| Crystal | Symmetry | Theory | Result |
|---|---|---|---|
| K2NbCl4F2 | C2/m | r2SCAN+rVV10 shifted to the HSE06 gap | zero-frequency electronic refractive index 1.71; ε_∞ 2.91; 589 nm refractive index 1.74; Δn (long-wavelength limit) 0.107; birefringence at a wavelength of 589 nm 0.129; optical absorption edge at 1 μm⁻¹ (direct transitions only) 3.08 eV |
| C12H13NO6 | P-1, No. 2 | r2SCAN+rVV10 shifted to the HSE06 gap | zero-frequency electronic refractive index 1.72; ε_∞ 2.97; 589 nm refractive index 1.77; Δn (long-wavelength limit) 0.387; birefringence at a wavelength of 589 nm 0.435; Abbe value 21 |
| Rb4MgAs2 | R-3m, No. 166 | r2SCAN+rVV10 shifted to the HSE06 gap | zero-frequency electronic refractive index 2.32; ε_∞ 5.39; 589 nm refractive index 2.75; Δn (long-wavelength limit) 0.314; birefringence at a wavelength of 589 nm 0.755; optical absorption edge at 1 μm⁻¹ (direct transitions only) 1.45 eV |
| AgBSe2 | I-42d, No. 122 | r2SCAN shifted to the HSE06 gap | zero-frequency electronic refractive index 2.77; ε_∞ 7.70; 589 nm refractive index 2.99; Δn (long-wavelength limit) 0.118; birefringence at a wavelength of 589 nm 0.124; optical absorption edge at 1 μm⁻¹ (direct transitions only) 2.89 eV |
| C10H14N8O2 | P-1, No. 2 | r2SCAN+rVV10 shifted to the HSE06 gap | zero-frequency electronic refractive index 1.93; ε_∞ 3.71; 589 nm refractive index 2.14; Δn (long-wavelength limit) 0.726; birefringence at a wavelength of 589 nm 1.152; optical absorption edge at 1 μm⁻¹ (direct transitions only) 2.64 eV |
| KSeH | P21/m | r2SCAN+rVV10 shifted to the HSE06 gap | zero-frequency electronic refractive index 1.78; ε_∞ 3.18; 589 nm refractive index 1.84; Δn (long-wavelength limit) 0.025; birefringence at a wavelength of 589 nm 0.016; Abbe value 20 |
| RbNaAg2Cl4 | I222, No. 23 | r2SCAN+rVV10 shifted to the HSE06 gap | zero-frequency electronic refractive index 1.79; ε_∞ 3.19; 589 nm refractive index 1.83; Δn (long-wavelength limit) 0.079; birefringence at a wavelength of 589 nm 0.084; Abbe value 25 |
| Cs3Mg2PaS6 | C2/m, No. 12 | r2SCAN+rVV10 shifted to the HSE06 gap | zero-frequency electronic refractive index 2.17; ε_∞ 4.72; 589 nm refractive index 2.27; Δn (long-wavelength limit) 0.037; birefringence at a wavelength of 589 nm 0.055; Abbe value 16 |
| Cs2TlIrF6 | Fm-3m, No. 225 | r2SCAN shifted to the HSE06 gap | zero-frequency electronic refractive index 1.68; ε_∞ 2.84; 589 nm refractive index 1.71; Abbe value 41; optical absorption edge at 1 μm⁻¹ (direct transitions only) 4.23 eV; calculated absorption threshold measured from the band-gap energy 0.04 eV |
| C8H24FeGe4N2S10 | I-4 | r2SCAN+rVV10 shifted to the HSE06 gap | zero-frequency electronic refractive index 1.94; ε_∞ 3.76; 589 nm refractive index 2.00; Δn (long-wavelength limit) 0.027; birefringence at a wavelength of 589 nm 0.034; Abbe value 20 |
| Cs2AgSrF6 | I4/mmm, No. 139 | r2SCAN shifted to the HSE06 gap | zero-frequency electronic refractive index 1.57; ε_∞ 2.47; 589 nm refractive index 1.61; Δn (long-wavelength limit) 0.051; birefringence at a wavelength of 589 nm 0.060; optical absorption edge at 1 μm⁻¹ (direct transitions only) 2.66 eV |
| RbTlWCl6 | P-31c | r2SCAN+U+rVV10 shifted to the HSE06 gap | zero-frequency electronic refractive index 1.93; ε_∞ 3.72; 589 nm refractive index 2.03; Δn (long-wavelength limit) 0.044; birefringence at a wavelength of 589 nm 0.021; optical absorption edge at 1 μm⁻¹ (direct transitions only) 2.49 eV |
| CsRbPbS2 | C2/m, No. 12 | r2SCAN+rVV10 shifted to the HSE06 gap | zero-frequency electronic refractive index 2.10; ε_∞ 4.39; 589 nm refractive index 2.27; Δn (long-wavelength limit) 0.094; birefringence at a wavelength of 589 nm 0.362; optical absorption edge at 1 μm⁻¹ (direct transitions only) 1.89 eV |
| NaFe3O5 | Pnnm, No. 58 | r2SCAN+U shifted to the HSE06 gap | zero-frequency electronic refractive index 2.18; ε_∞ 4.76; 589 nm refractive index 2.31; Δn (long-wavelength limit) 0.113; birefringence at a wavelength of 589 nm 0.146; optical absorption edge at 1 μm⁻¹ (direct transitions only) 2.86 eV |
| Ta2RhIrGe2 | Pm | r2SCAN shifted to the HSE06 gap | zero-frequency electronic refractive index 3.97; ε_∞ 15.7; 589 nm refractive index 4.70; Δn (long-wavelength limit) 0.003; birefringence at a wavelength of 589 nm 0.007; optical absorption edge at 1 μm⁻¹ (direct transitions only) 2.33 eV |
| C10H8N2O2 | Pc | r2SCAN+rVV10 shifted to the HSE06 gap | zero-frequency electronic refractive index 1.85; ε_∞ 3.41; 589 nm refractive index 1.91; Δn (long-wavelength limit) 0.516; birefringence at a wavelength of 589 nm 0.599; Abbe value 17 |